DFT results

Compound	Symmetry	Case	Functional	Remark	Result
InGaAs2	P3m1	-	LDA	doubtful	isotropic shear modulus μ (Hill approximation) 32.72 GPa; VRH Young's modulus 83.91 GPa; elastic stiffness coefficient c<sub>11</sub> 108.4 GPa; elastic stiffness coefficient c<sub>12</sub> 46.86 GPa; elastic stiffness coefficient c<sub>13</sub> 32.72 GPa; elastic stiffness coefficient c<sub>33</sub> 138.0 GPa
GeSc<sub>2</sub>Te<sub>4</sub>	#66	-	PET-OMat-S (machine-learned potential)	-	isotropic shear modulus μ (Hill approximation) 27.18 GPa; VRH Young's modulus 68.14 GPa; maximum zone-centre phonon frequency ω<sub>max</sub> of the modelled cell 242.3 cm^-1; energy relative to the I-4m2 ordering 7.360 meV atom⁻¹
ordered Sc<sub>0.75</sub>In<sub>0.25</sub>N	#65	-	MACE-MPA-0+D3(BJ) (machine-learned potential)	-	isotropic shear modulus μ (Hill approximation) 144.5 GPa; VRH Young's modulus 352.2 GPa; Poisson's ratio (Hill) 0.218; polycrystalline longitudinal sound velocity 8.511 km/s; aggregate shear-wave velocity V<sub>S</sub> 5.109 km/s; θ<sub>D</sub> from elastic constants 746.3 K
Cs2PtI6	Fm-3m	-	PBEsol	-	isotropic shear modulus μ (Hill approximation) 6.03 GPa; VRH Young's modulus 15.31 GPa; elastic stiffness coefficient c<sub>11</sub> 16.38 GPa; elastic stiffness coefficient c<sub>12</sub> 8.36 GPa; elastic stiffness coefficient c<sub>44</sub> 7.93 GPa
InGaAsBi	R3m	on the lattice of InGaAsSb	PBEsol	-	isotropic shear modulus μ (Hill approximation) 22.44 GPa; VRH Young's modulus 59.91 GPa; elastic stiffness coefficient c<sub>11</sub> 95.90 GPa; elastic stiffness coefficient c<sub>12</sub> 46.85 GPa; elastic stiffness coefficient c<sub>13</sub> 39.09 GPa; elastic stiffness coefficient c<sub>33</sub> 103.0 GPa
In<sub>3</sub>GaN<sub>2</sub>As<sub>2</sub>	#25	-	PET-MAD-S 1.6 (machine-learned potential)	-	isotropic shear modulus μ (Hill approximation) 37.50 GPa; VRH Young's modulus 98.75 GPa; Poisson's ratio (Hill) 0.317; Vickers hardness (empirical model) 5.662 GPa; polycrystalline longitudinal sound velocity 4.776 km/s; aggregate shear-wave velocity V<sub>S</sub> 2.473 km/s
LiPt<sub>2</sub>	#227	-	PBE	-	isotropic shear modulus μ (Hill approximation) 70.85 GPa; VRH Young's modulus 181.3 GPa; elastic stiffness coefficient c<sub>11</sub> 199.8 GPa; elastic stiffness coefficient c<sub>12</sub> 105.8 GPa; elastic stiffness coefficient c<sub>44</sub> 93.29 GPa; Poisson's ratio (Hill) 0.280
Si<sub>3</sub>As<sub>4</sub>	#176	-	PBE	doubtful	isotropic shear modulus μ (Hill approximation) 16.60 GPa; VRH Young's modulus 44.99 GPa; elastic stiffness coefficient c<sub>11</sub> 77.11 GPa; elastic stiffness coefficient c<sub>12</sub> 39.24 GPa; elastic stiffness coefficient c<sub>13</sub> 35.04 GPa; elastic stiffness coefficient c<sub>33</sub> 95.28 GPa
BaSrZr<sub>2</sub>O<sub>6</sub>	#123	-	rigid-ion Morse (force field)	-	isotropic shear modulus μ (Hill approximation) 101.7 GPa; VRH Young's modulus 257.0 GPa; elastic stiffness coefficient c<sub>11</sub> 387.0 GPa; elastic stiffness coefficient c<sub>12</sub> 78.61 GPa; elastic stiffness coefficient c<sub>13</sub> 77.21 GPa; elastic stiffness coefficient c<sub>33</sub> 387.8 GPa
ordered Ga$_{0.25}$In$_{0.25}$Al$_{0.5}$N	P2/m	-	MACE-MPA-0 (machine-learned potential)	-	isotropic shear modulus μ (Hill approximation) 125.6 GPa; VRH Young's modulus 319.2 GPa; Poisson's ratio (Hill) 0.271; polycrystalline longitudinal sound velocity 8.084 km/s; aggregate shear-wave velocity V<sub>S</sub> 4.531 km/s; θ<sub>D</sub> from elastic constants 697.0 K
Ca<sub>2</sub>CdSnS<sub>4</sub>	#123	-	PET-OMAD-S (machine-learned potential)	-	isotropic shear modulus μ (Hill approximation) 32.63 GPa; VRH Young's modulus 83.41 GPa; elastic stiffness coefficient c<sub>11</sub> 136.7 GPa; elastic stiffness coefficient c<sub>12</sub> 23.64 GPa; elastic stiffness coefficient c<sub>13</sub> 26.59 GPa; elastic stiffness coefficient c<sub>33</sub> 136.8 GPa
Ni<sub>4</sub>Ti<sub>3</sub>Al	#229	-	MACE-MPA-0 (machine-learned potential)	-	isotropic shear modulus μ (Hill approximation) 23.67 GPa; VRH Young's modulus 67.25 GPa; elastic stiffness coefficient c<sub>11</sub> 147.1 GPa; elastic stiffness coefficient c<sub>12</sub> 139.1 GPa; elastic stiffness coefficient c<sub>44</sub> 61.03 GPa; Poisson's ratio (Hill) 0.421
Ta3Nb4VC4	P3m1	-	MACE-MPA-0 (machine-learned potential)	-	isotropic shear modulus μ (Hill approximation) 107.8 GPa; VRH Young's modulus 284.4 GPa; elastic stiffness coefficient c<sub>11</sub> 450.2 GPa; elastic stiffness coefficient c<sub>12</sub> 171.6 GPa; elastic stiffness coefficient c<sub>13</sub> 165.3 GPa; elastic stiffness coefficient c<sub>33</sub> 459.2 GPa
spinel Li<sub>2</sub>MoO<sub>4</sub>	-	-	PBE	-	isotropic shear modulus μ (Hill approximation) 36.11 GPa; VRH Young's modulus 91.39 GPa; elastic stiffness coefficient c<sub>11</sub> 100.4 GPa; elastic stiffness coefficient c<sub>12</sub> 47.25 GPa; elastic stiffness coefficient c<sub>44</sub> 44.36 GPa
ordered SnS<sub>0.5</sub>Se<sub>0.5</sub>	#123	-	SevenNet-l3i5 (machine-learned potential)	-	isotropic shear modulus μ (Hill approximation) 22.06 GPa; VRH Young's modulus 58.25 GPa; elastic stiffness coefficient c<sub>11</sub> 82.84 GPa; elastic stiffness coefficient c<sub>12</sub> 58.17 GPa; elastic stiffness coefficient c<sub>13</sub> 21.94 GPa; elastic stiffness coefficient c<sub>33</sub> 117.2 GPa
FeNi<sub>4</sub>S<sub>8</sub>	#166	-	PET-OMat-S (machine-learned potential)	-	isotropic shear modulus μ (Hill approximation) 26.85 GPa; VRH Young's modulus 70.03 GPa; elastic stiffness coefficient c<sub>11</sub> 130.8 GPa; elastic stiffness coefficient c<sub>12</sub> 55.19 GPa; elastic stiffness coefficient c<sub>13</sub> 32.93 GPa; elastic stiffness coefficient c<sub>33</sub> 68.98 GPa